Simulation summary

wurtzite InN (space group P6₃mc), erbium on the indium site, for atomic reservoirs at Δμ(Er) = 0 eV and Δμ(In) = 0 eV, zero being the pure element; r2SCAN with HSE06 band edges (remark: an unsure finite-size correction; the guest's 4f shell is frozen; not checked against measurements); formation energy with Fermi level at valence band top (charge 0) -3.17 eV; formation energy with Fermi level in mid gap -3.17 eV
cubic BN (space group F-43m), palladium on the boron site, chemical potentials referenced to the elemental phases; HSE06 (remark: a hybrid suits this metal reservoir poorly; not checked against measurements); formation energy with Fermi level at valence band top (charge -2) 19.58 eV; formation energy with Fermi level at valence band top (charge -3) 25.14 eV
MgZnSe2 (space group P-4m2), Ni on Mg's site, an ordered alloy, in the growth that favours it most, with chemical potentials relative to the elements of 0 eV for Ni and -2.2 eV for Mg; r2SCAN+rVV10 with HSE06 band edges (remark: the defect may not keep this charge in a larger cell; not checked against measurements); formation energy with Fermi level at valence band top (charge +2) 0.66 eV
monoclinic ordered In₀.₁₂₅Al₀.₈₇₅N (space group Cm), boron on the indium site, chemically ordered alloy, μ − μ_element = -2.55 eV for B and 0 eV for In; r2SCAN with HSE06 band edges + a polaron self-interaction correction (remark: not checked against measurements); formation energy with Fermi level at valence band top (charge +1) 0.38 eV
zincblende InAs, nickel interstitial, optimal growth conditions for doping, Ni at -0.21 eV on a chemical-potential scale where the pure element is 0; r2SCAN+rVV10 with HSE06 band edges (remark: a lower state may be missing; not checked against measurements); formation energy with Fermi level at valence band top (charge +1) 1.30 eV; formation energy with Fermi level in mid gap 1.51 eV
orthorhombic Sb₂Se₃, silver on the antimony site, 4c site, 6 Se neighbors, mean distance 2.95 Å, chemical potentials giving the lowest formation energy: Δμ(Ag) = -0.16 eV, Δμ(Sb) = -0.65 eV (elemental references); r2SCAN+rVV10 with HSE06 band edges (remark: a lower state may be missing; not checked against measurements); formation energy with Fermi level at valence band top (charge 0) 0.94 eV; formation energy with Fermi level at valence band top (charge -1) 1.18 eV; formation energy with Fermi level at valence band top (charge -2) 1.65 eV; formation energy with Fermi level in mid gap 0.23 eV
ordered Hf₀.₅Zr₀.₅O₂ (space group P2₁), calcium on the zirconium site, ordered alloy, at the chemical-potential limit that minimizes the defect formation energy, μ_Ca = -5.74 eV and μ_Zr = -9.04 eV referenced to the elements; r2SCAN with HSE06 band edges (remark: not checked against measurements); formation energy with Fermi level at valence band top (charge 0) 3.55 eV; formation energy with Fermi level at valence band top (charge -2) 5.43 eV; formation energy with Fermi level in mid gap -0.28 eV
Mg3CdTe4 (space group P-43m), Ag on Mg's site, an ordered alloy, in the growth that favours it most, with chemical potentials relative to the elements of -0.08 eV for Ag and -1.96 eV for Mg; r2SCAN+rVV10 with HSE06 band edges + a polaron self-interaction correction (remark: not checked against measurements); formation energy with Fermi level at valence band top (charge 0) 0.90 eV
diamond-cubic Ge, substitutional zirconium atom, dopant-favourable growth limit, (Δμ_Zr, Δμ_Ge) = (-1.89, 0) eV with respect to the elements; r2SCAN with HSE06 band edges (remark: an unsure finite-size correction; not checked against measurements); formation energy with Fermi level at valence band top (charge -1) 4.28 eV
rhombohedral BaTiO₃ (space group R3m), silicon on the titanium site, dopant-favourable growth limit, (Δμ_Si, Δμ_Ti) = (-7.38, -8.23) eV with respect to the elements; r2SCAN with HSE06 band edges (remark: not checked against measurements); formation energy with Fermi level at valence band top (charge 0) 1.88 eV; formation energy with Fermi level in mid gap 1.88 eV
monoclinic Al₇BN₈ (space group Cm), silicon interstitial, chemically ordered alloy, elemental reservoirs (Δμi = 0 for all species); HSE06 (remark: a lower state may be missing; not converged with the cell's size; not checked against measurements); formation energy with Fermi level at valence band top (charge -2) 11.86 eV
stibnite Sb2S3 (space group Pnma), interstitial Zn, in the growth that favours it most, with chemical potentials relative to the elements of -1.42 eV for Zn; r2SCAN+rVV10 with HSE06 band edges (remark: a lower state may be missing; not checked against measurements); formation energy with Fermi level at valence band top (charge +2) -0.95 eV; formation energy with Fermi level at valence band top (charge +1) 0.53 eV; formation energy with Fermi level at valence band top (charge 0) 1.28 eV; formation energy with Fermi level in mid gap 0.87 eV
cubic ordered ZnSe₀.₂₅S₀.₇₅ (space group P-43m), bismuth on the zinc site, ordered alloy, at the chemical-potential limit that minimizes the defect formation energy, μ_Bi = 0 eV and μ_Zn = -0.99 eV referenced to the elements; r2SCAN with HSE06 band edges + a polaron self-interaction correction (remark: not converged with the cell's size; not checked against measurements); formation energy with Fermi level at valence band top (charge 0) 2.23 eV
PbZrO3 (space group Pbam), Cr on Zr's site, in the growth that favours it most, with chemical potentials relative to the elements of -3.9 eV for Cr and -8.27 eV for Zr; r2SCAN with HSE06 band edges (remark: not checked against measurements); formation energy with Fermi level at valence band top (charge +2) -1.01 eV; formation energy with Fermi level at valence band top (charge +1) -0.14 eV; formation energy with Fermi level at valence band top (charge 0) 0.90 eV; formation energy with Fermi level at valence band top (charge -1) 2.12 eV; formation energy with Fermi level at valence band top (charge -2) 6.07 eV; formation energy with Fermi level at valence band top (charge -3) 9.95 eV
rhombohedral MoS₂, rhodium on the molybdenum site, dopant-favourable growth limit, (Δμ_Rh, Δμ_Mo) = (-1.17, -2.38) eV with respect to the elements; r2SCAN+rVV10 with HSE06 band edges (remark: not checked against measurements); formation energy with Fermi level at valence band top (charge +3) 3.17 eV; formation energy with Fermi level at valence band top (charge +2) 2.67 eV; formation energy with Fermi level at valence band top (charge +1) 2.51 eV; formation energy with Fermi level at valence band top (charge 0) 2.86 eV; formation energy with Fermi level at valence band top (charge -1) 3.60 eV; formation energy with Fermi level at valence band top (charge -2) 4.96 eV
luzonite Ga₀.₇₅Al₀.₂₅As, manganese on the aluminum site, ordered alloy, at the chemical-potential limit that minimizes the defect formation energy, μ_Mn = -1.03 eV and μ_Al = -1.25 eV referenced to the elements; r2SCAN with HSE06 band edges (remark: not checked against measurements); formation energy with Fermi level at valence band top (charge +1) 1.28 eV; formation energy with Fermi level at valence band top (charge -1) 1.44 eV; formation energy with Fermi level in mid gap 0.60 eV